* orthorhombic ZrSiCSn (Pmm2, no. 25): r²SCAN near-Fermi-level density of states (DOS, window half-width ≈ 0.2 eV) 0.638 states/eV per atom, Fermi velocity averaged over the Fermi surface 3.916 10⁵ m/s
* orthorhombic CoNiGeSi (Pmm2, no. 25), -3% biaxial strain in the (100) plane: r²SCAN (remark: doubtful: the average over energy may be far from the value at the Fermi level itself, and can even change the other way) near-Fermi-level density of states (DOS, window half-width ≈ 0.2 eV) 0.529 states/eV per atom
* ScGaN2 (P4/mmm): LDA (remark: doubtful) near-Fermi-level density of states (DOS, window half-width ≈ 0.2 eV) 0.028 states/eV per atom
* orthorhombic Ag3Ni3In2Sb2 (Pmm2, no. 25): PBE near-Fermi-level density of states (DOS, window half-width ≈ 0.2 eV) 0.394 states/eV per atom